When KLi2Sb (R-3m) is calculated with PBEsol, the K0 is 17 GPa. When Li2Ni3Si (R-3m) is calculated with PET-OMat-S (machine-learned potential), the K0 is 113 GPa. When IrPdCuGa (F-43m) is calculated with HSEsol+SOC, the K0 is 225 GPa. When In2B2N2SbAs (Cm) is calculated with PBEsol, the K0 is 107 GPa. When GeSiO4 (Cmmm) is calculated with r2SCAN, the K0 is 283 GPa. When Ti2HfSb (P4/mmm) is calculated with MACE-MPA-0 (machine-learned potential), the K0 is 121 GPa. When InGa4NAs4 (R3m) is calculated with PBEsol, the K0 is 76 GPa. We ran SevenNet-0+D3(BJ) (machine-learned potential) on Th3Te3H3IBr2 (Cm) and found that its K0 is 22 GPa. When SrAl2HfO6 (R3) is calculated with MACE-MPA-0 (machine-learned potential), the K0 is 154 GPa. We ran PBEsol on BeCu2GeSe3S (Cm) and found that its K0 is 77 GPa. We ran r2SCAN on MgSnO3 (R32) and found that its K0 is 169 GPa. We ran MACE-MPA-0 (machine-learned potential) on Zr3RhCu2Al3 (P-62m) and found that its K0 is 113 GPa. When Zr4ZnC2Sb (P-6m2) is calculated with PBEsol, the K0 is 128 GPa. We ran PBEsol on MgZn2S2Se (P3m1) and found that its K0 is 66 GPa. When Zr2GeSi2 (C2/c) is calculated with PBEsol, the K0 is 131 GPa. We ran PBEsol on Cs2CoClF5 (I4mm) (remark: doubtful) and found that its K0 is 14 GPa. When Al4RhNi (I422) is calculated with PBEsol, the K0 is 110 GPa. We ran HSE06+D3(BJ) on ZrPt2S2Se4 (P3m1) and found that its K0 is 58 GPa. When Pb2MgSnSe4 (P2/m) is calculated with MACE-MPA-0 (machine-learned potential), the K0 is 49 GPa. We ran PET-OMAD-S (machine-learned potential) on NbAl (Cmmm) and found that its K0 is 144 GPa. When Sr3SiO5 (P-43m) is calculated with PBEsol, the K0 is 95 GPa. We ran PET-MAD-S 1.6 (machine-learned potential) on LiAg2Cu2 (Cmcm) and found that its K0 is 82 GPa. When BaRhCoSb2 (I-4m2) is calculated with PET-OMat-S (machine-learned potential), the K0 is 45 GPa. We ran PBEsol on Ti3AlCN MAX phase (P-3m1) and found that its K0 is 176 GPa. In the lab, Ti3AlCN (MAX 312, P63/mmc) shows a bulk modulus of 219 GPa (anvil cell compression). When La6Tl4AlGa (C2/m) is calculated with PET-OMat-S (machine-learned potential), the K0 is 47 GPa. We ran PET-OMAD-S (machine-learned potential) on NaAg3ZrSe4 (P-43m) and found that its K0 is 34 GPa. When GaAl4AsSb4 (R3m) is calculated with r2SCAN, the K0 is 57 GPa. When Mo4ZnInC2 (P-6m2) is calculated with PBEsol, the K0 is 193 GPa. We ran SevenNet-l3i5+D3(BJ) (machine-learned potential) on Zn2HfO4 (Imma) and found that its K0 is 149 GPa. We ran PET-OMAD-S (machine-learned potential) on PdSn2 (Fm-3m) and found that its K0 is 87 GPa. When SrPdZnGa (R3m) is calculated with PET-OMat-S (machine-learned potential), the K0 is 48 GPa. We ran PBEsol on Pb2Mn2S3Te (Pm) (remark: not the ground state) and found that its K0 is 42 GPa.